GaMnSe2Cl (P2/m) / DFT (PBEsol) (remark: not the ground state) / N(E) within ~0.2 eV of EF: 0.207 states/eV per atom / spin polarization around the Fermi energy: 20.81 % / largest local magnetic moment (spin contribution): 4.158 Bohr magnetons
SnCdMgGeO6 (R3), +3% biaxial strain in the (0001) plane, other dimensions held / optB88-vdW / directionally averaged hole effective mass (harmonic mean): 2.208 m_0